Simulation summary

At the PBEsol level, a vanadium substitutional on zirconium in hexagonal zirconium monotelluride (space group P6̄m2, #187) (1-in-18 replacement) shows a substitution energy of 2.4 eV.